First-principles data

Au2MgCa(110) slab (P4/mmm), slab thickness = 12.1 Å by TM (remark: doubtful: it includes the strain energy of another functional's geometry) -> specific surface energy 0.89 J/m^2